First-principles data

HSE06 predicts that PbSiGe2 in Amm2, #38 (-1.6% [100] uniaxial strain) has a calculated band gap of 0.00 eV. HISS+SOC gives ordered Cd0.6Hg0.4Se0.8Te0.2 in R3m, #160 a volume of 29.6 Å³ per atom. PBEsol gives MgAu5Zn2 in I4/mmm, #139 an energy of formation of -0.32 eV per atom. G0W0+BSE predicts that GeSnO3 in R3m, #160 has a binding energy of the lowest direct exciton of 0.486 eV, an energy of the lowest bright exciton of 4.084 eV and a refractive index at 589 nm with excitons of 2.128. HSE06 gives CaH2 in Fm-3m, #225 (-1% (001) biaxial strain) a calculated smallest direct gap of 4.137 eV, an energy relative to the unstrained cell of 1.079 meV/atom and a mean in-plane stress, positive in tension of -1.130 GPa. LDA predicts that YNi2B2C in I4/mmm, #139 ([001], [100] shear strain component = +4.5%) has a density of states within about 0.2 eV of the Fermi level of 0.492 states/eV per atom, an energy relative to the unstrained cell of 4.337 meV/atom and a shear stress of 3.012 GPa. r2SCAN+D3(BJ) gives C10H8Cl2AgI2N2 in P-1, #2 (-2.4% (001) biaxial strain) a volume of 13.2 Å³ per atom. PBEsol gives CuPtCo2O4 in P2/m, #10 (remark: doubtful: two programs disagree under PBEsol) an extinction coefficient at 589 nm of 2.614 and an extinction coefficient at 193 nm of 1.688. r2SCAN gives Nb5CN4 in R-3m (at 5 GPa) a volume of 10.7 Å³ per atom. rev-vdW-DF2 gives HfS2I2 in P-1, #2 a volume of 30.0 Å³ per atom. Measurements on Pd2Bi (B8_1, P63/mmc) find a band gap of 0 eV (a metal, no gap). r2SCAN gives Pd2Bi in Cmc21, #36 a calculated band gap of 0.00 eV. HISS predicts that LaAuTe2 in R-3m, #166 has a calculated smallest direct gap of 2.210 eV. SevenNet-0 (machine-learned potential) predicts that TlNbO4 in P2/c, #13 (remark: without LO-TO splitting) has a top optical phonon of 732 cm⁻¹. r2SCAN gives VCo in Pm-3m a density of states within about 0.2 eV of the Fermi level of 0.518 states/eV per atom, a mean Fermi velocity of 3.109 10⁵ m/s, a spin polarisation near the Fermi level of 68.74 %, a largest spin moment on one atom of 1.546 μB and an orbital moment of the most magnetic element of 0.041 μB. PBEsol gives ordered MgZr0.5Ti0.5O3 in R3, #146 an onset of strong absorption (10 per μm) of 3.790 eV, a reflectance at 589 nm of 16.33 %, a refractive index at 589 nm of 2.356, an extinction coefficient at 589 nm of 0.000, a refractive index at 193 nm of 2.108 and an extinction coefficient at 193 nm of 1.170. HSE06 predicts that Cs2InCl5 in P4/mmm, #123 has a volume of 37.2 Å³ per atom. MACE-MPA-0 (machine-learned potential) gives Sc5Ir4Pd in P4/mmm, #123 an energy of formation of -1.00 eV per atom. LDA predicts that LaBi2 in P4/nmm, #129 has a density of states within about 0.2 eV of the Fermi level of 0.823 states/eV per atom. PBEsol+DMFT gives HfFeRhIn in F-43m, #216 a largest lasting moment of a d shell in the paramagnet of 0.366 μB, a largest instantaneous moment of a d shell of 1.760 μB and a mass enhancement of the quasiparticles of 1.610. Measurements on unstrained ZnTiO3 (R-3) find a band gap of 3.1 eV. PBEsol gives ilmenite-type ZnTiO3 (-1% [0001] uniaxial strain) a calculated smallest direct gap of 3.066 eV. HSEsol gives Al3N2As in I-4m2, #119 (+0.75% (001) biaxial strain) a calculated band gap of 0.35 eV. r2SCAN+D3(BJ) gives TaMo3Se8 in P-6m2, #187 a volume of 20.9 Å³ per atom. SevenNet-l3i5+D3(BJ) (machine-learned potential) gives HfS2O6 in P-3m1, #164 (remark: without LO-TO splitting) a top optical phonon of 1116 cm⁻¹. r2SCAN gives PbGe3C2 in P3m1, #156 (-0.75% (11-20) biaxial strain) a strain normal to the (11-20) plane of 0.431 %. PET-OMat-S (machine-learned potential) gives Ag2FeCuAs2O8 in P-4, #81 (remark: doubtful: it relaxed to a cell whose proportions differ from the given one's by over 8%) a bulk modulus of 50 GPa. r2SCAN predicts that RbCrF3 in C2/m, #12 has a volume of 17.7 Å³ per atom. EAM (force field) gives MoCoPt2 in P4/mmm an elastic constant C44 of 95.39 GPa, a Poisson's ratio (Hill average) of 0.373, a longitudinal speed of sound in a polycrystal of 4.420 km/s, a transverse speed of sound in a polycrystal of 1.987 km/s and an elastic Debye temperature of 275.5 K. MVS predicts that HfCo2Sn in P42/mmc, #131 (FM state) has a density of states within about 0.4 eV of the Fermi level of 0.510 states/eV per atom, a spin polarisation near the Fermi level of -0.51 % and a largest spin moment on one atom of 1.205 μB. PET-OMat-S+D3(BJ) (machine-learned potential) predicts that Cd4Mg3S6Se in R3m, #160 has a volume of 24.4 Å³ per atom. PBEsol gives TiNbRh6Pb4 in Cmmm, #65 (remark: without LO-TO splitting) a top optical phonon of 243 cm⁻¹. rMS-RPBEl predicts that Ba2Au3Pb4As in P-4m2, #115 (remark: doubtful) has a density of states within about 0.2 eV of the Fermi level of 0.486 states/eV per atom. r2SCAN gives ordered La4BiTe2Se0.5S0.5 in C2/m, #12 a density of states within about 0.4 eV of the Fermi level of 0.535 states/eV per atom, a shear modulus (Hill average) of 30.72 GPa, a Young's modulus (Hill average) of 78.54 GPa, a Poisson's ratio (Hill average) of 0.278, a longitudinal speed of sound in a polycrystal of 3.854 km/s and a transverse speed of sound in a polycrystal of 2.136 km/s.